Compound	Space group	Case	Functional	m*h,cond (HSE06 bands) [m₀]
ordered Cd0.5Zn0.5Te	I-42d	carriers: holes	a thermal average over PBEsol's bands (fitted to HSE06's, with spin-orbit coupling)	0.514